compound	system	theory	remark	result
α-cristobalite SiO2(101) surface with a coverage of 4.9 F/nm²	etch step (*O)SiF3 + HF(g) + H2O(g) → *OH + H2O(g) + SiF4(g) (HF breaking the last Si-O back bond, with H2O as the proton's relay; once the site has reacted with 2 HF), 1.63 nm² supercell	r²SCAN+rVV10	not checked against measurements	co-adsorption energy of both molecules before reaction (negative if bound) -1.24 eV; reaction energy (from the separated reactants to the separated products) -0.13 eV; reaction energy (from the separated reactants to the adsorbed products, before desorption) -1.21 eV; desorption energy of both gaseous products 1.08 eV
H-terminated Si(110) (one H per surface Si atom)	etch step (*Si)(*SiH)2Si(OH) + H2O(g) + H2O(g) → (*SiH)2Si(OH)2 + *SiH + H2O(g) (H2O breaking the Si-Si back bond, with a second H2O as the proton's relay), 1.25 nm² supercell	HSE06-D3(BJ)//r²SCAN+rVV10	not checked against measurements	co-adsorption energy of both molecules before reaction (negative if bound) -0.77 eV; reaction energy (from the separated reactants to the separated products) -0.33 eV; reaction energy (from the separated reactants to the adsorbed products, before desorption) -0.76 eV; desorption energy of the gaseous product 0.43 eV